We ran GAM on Ru3Ge (space group Fm-3m) (remark: doubtful: the cell is unstable against strain in DFT) and found that its B_0 is 213 GPa.
When CoNiSb4V2 (space group P-3m1) is calculated with SevenNet-l3i5 (machine-learned potential), the B_0 is 99 GPa.
We ran r2SCAN+D3(BJ) on C50H48N6S2 (space group P-1) (remark: doubtful: the cell isn't fully relaxed) and found that its B_0 is 9 GPa.
We ran PET-OMat-S (machine-learned potential) on Ge2NSc4 (space group I4/mmm) and found that its B_0 is 95 GPa.
When Au2LaLiZn2 (space group C2/m) is calculated with PBEsol (remark: doubtful: it relaxed to a cell whose proportions differ from the given one's by over 8%), the B_0 is 81 GPa.
We ran PBEsol on Hg3I3P (space group Pm) and found that its B_0 is 17 GPa.
When BiCdP (space group C2) is calculated with PET-OMat-S (machine-learned potential), the B_0 is 28 GPa.
We ran SOGGA11 on HfTi2Zn3 (space group P4/mmm) and found that its B_0 is 106 GPa.
We ran PET-OMat-S (machine-learned potential) on Al2In6O (space group Fm-3m) (at the lattice parameters of Sc6Al2O) and found that its B_0 is 99 GPa.
When IrSF (space group P3m1) is calculated with r2SCAN+D3(BJ), the B_0 is 64 GPa.
We ran PBEsol on ScV2 (space group P6/mmm) and found that its B_0 is 126 GPa.
We ran PBEsol on TaNi2 (space group Fd-3m) and found that its B_0 is 249 GPa.
When Au (gold) (space group Cmcm) is calculated with PBEsol+SOC, the B_0 is 180 GPa. Experiment gives Au (fcc, Fm-3m) a bulk modulus of 180 GPa.
We ran PBEsol on Pd4RuTa (space group F-43m) (at the lattice parameters of TaRuNi4) and found that its B_0 is 690 GPa.
When Ir2MoTiY (space group I-4m2) is calculated with HSE06, the B_0 is 184 GPa.
We ran PET-OMAD-S (machine-learned potential) on AlPt2SiZn4 (space group P-6m2) and found that its B_0 is 133 GPa.
We ran LDA on BiCa2K2Sb (space group P4mm) and found that its B_0 is 21 GPa.
When NbSe (niobium monoselenide) (space group Cmcm) is calculated with PBEsol, the B_0 is 165 GPa.
We ran GFN1-xTB (tight binding) on Pb2Si13Sn (space group P-42m) and found that its B_0 is 72 GPa.
We ran PBEsol on CrRh6Ru2 (space group C2/m) and found that its B_0 is 303 GPa.
When Bi3CoLa2Rh4 (space group P-4m2) is calculated with PBEsol, the B_0 is 119 GPa.
When As2O6Ra (space group P-31m) is calculated with HSE06, the B_0 is 120 GPa.
When TaCoRuAl5 (space group Pmm2) is calculated with MACE-MPA-0 (machine-learned potential) (remark: doubtful: it relaxed to a cell whose proportions differ from the given one's by over 8%), the B_0 is 162 GPa.
We ran MACE-MPA-0+D3(BJ) (machine-learned potential) on BaBrO6Rh (space group P312) and found that its B_0 is 62 GPa.